First-principles data

r2SCAN meta-GGA run on Ag2Sc2TeSe3 (Fmm2, orthorhombic), on the lattice of Ag2In2TeSe3 finished: shear modulus (Hill average) = 8.34 GPa, Young's modulus (Hill average) = 23.56 GPa, Poisson's ratio (Hill average) = 0.413, longitudinal speed of sound in a polycrystal = 3.452 km/s, transverse speed of sound in a polycrystal = 1.328 km/s
DFT (PBE) run on NbMoPt4Si6 (Pm), -1.5% uniaxial strain along [010] finished: density of states within about 0.4 eV of the Fermi level = 0.237 states/eV per atom, energy relative to the unstrained cell = 2.045 meV/atom, uniaxial stress, positive in tension = -2.901 GPa
MS2 run on Tl2CdSnTe4 (I-42m, tetragonal), +1.5% uniaxial strain along [110], other dimensions held (remark: doubtful) finished: mean electron mass = 0.20 m_e
PET-OMat-S (machine-learned potential) run on Hf2ZrVN4 (Cmmm, orthorhombic) finished: volume = 11.2 Å³/atom
DFT (PBEsol) run on VTe2, sheet, +2% biaxial strain in its plane finished: work function = 4.67 eV
DFT (PBE) run on GeSi4C5 (I-4, tetragonal) finished: hole mass (harmonic mean over directions) = 0.471 m_e
DFT (PBE) run on fluorite-type CoSi2 (Fm-3m, cubic) finished: lattice constant a = 5.359 Å, density = 4.967 g/cm³, mean distance to the nearest neighbour = 2.321 Å, shortest distance from Si to its first shell of neighbours = 2.321 Å, longest distance from Si to its first shell of neighbours = 2.321 Å; vs observed: a = 5.364 Å (cubic), density = 4.95 g/cm³ (cubic)
PBE+U run on BaSrFeF6 (Aea2, orthorhombic) finished: volume = 17.2 Å³/atom
DFT (PBE) run on RbNbN2 (R-3m) finished: mean electron mass = 0.48 m_e
MS2 run on PbHfO3 (P4mm) finished: energy of formation = -2.70 eV/atom
r2SCAN meta-GGA run on B3 ZnO finished: bulk modulus = 153 GPa; vs observed: ZnO (zincite, P63mc): bulk modulus = 143.5 GPa (single crystal, 298 K, adiabatic)
MACE-MPA-0 (machine-learned potential) run on Pd6GeSi2 (P-6, hexagonal) finished: shear modulus (Hill average) = 49.01 GPa, Young's modulus (Hill average) = 133.5 GPa, elastic constant C11 = 221.6 GPa, elastic constant C12 = 131.4 GPa, elastic constant C13 = 142.4 GPa, elastic constant C33 = 179.9 GPa